formula & space group & system & theory & remark & result \\
\hline
HfZrO4 & Pc & Al on Zr's site next to N on O's site, an ordered alloy, in its lowest form at each charge & DD-r2SCAN & the supercell may bias an open shell's anisotropy; not checked against measurements & slope of defect formation energy vs. (001) biaxial tensile strain, charge state -1, Fermi level at VBM 46 meV/%; dE_f/dε (uniaxial stress ∥ [100], tensile ε > 0, q = -1, E$_{F}$ = E$_{VBM}$) 6 meV/% \\
heavily boron-doped 3C-SiC (F-43m) with 0.926% silicon-site substitution (4.5×10²⁰ cm⁻³) & - & periodic array of neutral dopants, at the undoped r2SCAN lattice, no spin-orbit coupling & r2SCAN meta-GGA & the same calculation in HSE06 missed its lab check & optical m* for p-type carriers 0.705 m_0; Drude plasma frequency 0.936 eV \\
Al$_{3}$Lu & Pm$\bar{3}$m, cubic & vacant Lu site & r2SCAN + dilute-defect thermodynamics & this method missed its lab check on diffusion in compounds & Arrhenius formation energy at 300 °C at exact stoichiometry 1.31 eV; effective defect formation energy E$_{f}$,eff from the local Arrhenius slope of concentration at 300 °C, off-stoichiometric with 0.2 at.% excess Al 0.01 eV; effective defect formation energy E$_{f}$,eff from the local Arrhenius slope of concentration at 300 °C, off-stoichiometric with 0.2 at.% excess Lu 3.00 eV \\
glassy Ga$_{2}$O$_{3}$ & - & H atom (of a hydroxyl; nearest O at 0.971 and 2.00 Å; its O has Ga at 1.94 Å (which has 5 O)) at interstitial H (charge -1; as a hydroxyl; nearest metals Ga at 2.6 Å, Ga at 2.6 Å, Ga at 2.8 Å, Ga at 2.9 Å and Ga at 3.1 Å) & HSE06 on r2SCAN geometries & such values missed their lab check, which had only other elements; a learned potential made the glass; metals trap two of the electrons, and in HSE06 such forms are almost never as stable as charge +1; includes a lasting rearrangement of the glass & NQCC C_Q for ²H 0.278 MHz; η (EFG) 0.05 \\
bare TiN(100) & - & reaction Mo(PhEt)2 → Mo(PhEt)* + PhEt* (Mo(PhEt)2 = bis(ethylbenzene)molybdenum) at a full inhibitor layer of bis(dimethylamino)dimethylsilane (bound by SiMe2(NMe2)2 → SiC4H12N* + C2H6N*; 1.1 per nm²), 1.78 nm² cell, gas at 10 Pa & transition-state theory on rev-vdW-DF2//r2SCAN+rVV10 & not checked against measurements; from a constrained structure, not a true saddle; with estimated vibrations & log k (base 10, k in s⁻¹) for the surface reaction from the adsorbed state at 250 °C -31.2 \\
RuAl(110) with 1.0 Cl per nm² on the terrace & - & etch step *AlCl2 + *Cl → AlCl3(g) (the Al is an adatom, and takes Cl from the terrace), 1.00 nm² cell & r2SCAN+rVV10 & r2SCAN+rVV10's magnetism here may be an artefact & aluminum-chlorine distance in the transition-state geometry, for the bond that forms 2.51 Å; Ru-Cl interatomic distance at the saddle point, shorter of two bonds the reaction breaks 2.74 Å; Ru-Cl interatomic distance at the saddle point, longer of two bonds the reaction breaks 2.76 Å; lower bound on the imaginary frequency of the transition state 71 cm⁻¹ \\
gas-phase IrClBr fragmenting into IrBr and atomic chlorine & - & - & ωB97M-V//ωB97X-D3(BJ) & not checked against measurements & bond strength (BDE, 0 K) 3.87 eV \\
indium gallium zinc oxide & R3m, rhombohedral & Ga-site Cr & r2SCAN with HSE06 band edges & this method missed its lab check & lowest stable defect charge state 0.00 e \\
amorphous SiO2 with 4.1 OH per nm² & - & etch step (*O)3SiF + HCl(g) + H2O(g) → (*O)2SiClF + *OH + H2O(g) (HCl breaking the Si-O back bond, with H2O as the proton's relay), at the Si that starts bonded to F at 1.58, O at 1.60, O at 1.61 and O at 1.63 Å, whose 1.63 Å bond breaks, 1.45 nm² cell & r2SCAN+rVV10 & one patch of a glass that a learned potential made; one site of one small amorphous model; the reference surface relaxed to a lower form; the surface is metastable, as it has a lower form & Si–Cl distance of the newly created bond at the product geometry 2.01 Å; O–H distance of the newly created bond at the product geometry 0.96 Å \\
polar orthorhombic (Pca21) Hf0.5Zr0.5O2 with Y on 12.5% of the cation sites and compensating vacancies on 3.12% of the O sites & - & (001) film at -2% biaxial strain, one quasi-random Hf14Zr14Y4O62 cell & DFT (PBEsol) & not checked against measurements & ε$_{r}$^S (static, mean) 24.8; out-of-plane static dielectric constant at fixed strain 29.5; mean electronic dielectric constant 5.15; static dielectric tensor component ε$_{11}$ at fixed strain, with 1 along the long axis a 20.8; constant-strain static dielectric constant, b-axis component 24.1; static dielectric constant along the polar c axis at fixed strain 29.5 \\
anation of aqueous [CrCl(H$_{2}$O)$_{5}$]²⁺ by Cl⁻ yielding [CrCl$_{2}$(H$_{2}$O)$_{4}$]⁺ + H$_{2}$O & - & - & PBE0-D3(BJ)/SMD//B3LYP-D4 with 12 explicit outer waters & the same calculation in ωB97M-V/SMD missed its lab check; the method's mean absolute error on like measurements is 2.2 log units & log10 of the complex formation constant at 25 °C -0.9 \\
bare Cu(111) slab & - & S atom (in C2H5S; bonded to C, and to 2 Cu of the surface) of the adsorbed product of the step EtSH → SEt* + H* (EtSH dissociates at a bond to H), coverage 1.14 per nm² & PBEsol ΔSCF on r2SCAN+rVV10 geometries & not checked against measurements; the product may have lower forms & core-level S 2p3/2 binding-energy shift (relative to S bonded to H and C in gaseous EtSH, after adding the adsorbate-free surface's work function) -2.52 eV \\
dissociation of adsorbed cyclo[CH(SiH$_{3}$)CHCHCHCH] into adsorbed Cp and SiH$_{3}$ on the Si-terminated TiSi(210) surface (lattice parameters b < c < a) & - & - & RPBE//rev-vdW-DF2 & not checked against measurements & surface reaction energy ΔE, each adsorbate in its own cell -0.61 eV \\
amorphous HfO$_{2}$ with 6.7 OH groups/nm² & - & Al atom (bonded to 3 C, and to O of the surface) of intact adsorbed AlMe3, coverage 0.84 per nm² & r2SCAN ΔSCF on r2SCAN+rVV10 geometries & not checked against measurements; one small patch, and a learned potential made the glass; a bond of the surface opens & ΔBE(Al 2p3/2) vs. Al bonded to 3 C in AlMe3(g) -2.18 eV; initial-state part of the Al 2p3/2 shift (relative to Al bonded to 3 C in gaseous AlMe3) -0.98 eV; final-state (screening) part of the Al 2p3/2 shift (relative to Al bonded to 3 C in gaseous AlMe3) -1.20 eV \\
W replacing Si at the (011) twin boundary of C54-type TiSi$_{2}$ & - & 3.53 solute atoms per nm², with a the shortest axis and c the longest & PBEsol + Landauer transport & the same calculation in r2SCAN missed its lab check on pure metals' clean boundaries; may not be converged & impurity-induced excess boundary resistance (resistance × area) 0.868 fΩ m²; resistance–area product (RA) 1.65 fΩ m²; average probability of electron reflection 50.2 %; Landauer conductance per unit area 0.3041 ×10¹⁵ S/m² \\
silicon & - & Cr in an interstitial position paired with B on a lattice site, charge +1, spin 2, about Cs symmetry, nucleus: Si with 1 B at 2.09 Å and 3 Si at 2.39 Å, 4.32 Å from the atom with the most spin & HSE06 hybrid DFT & - & atomic spin population (Voronoi partitioning) 0.010 electrons; N$_{s}$↑ − N$_{s}$↓ in the atom's PAW sphere 0.004 electrons; N$_{d}$↑ − N$_{d}$↓ in the atom's PAW sphere 0.002 electrons \\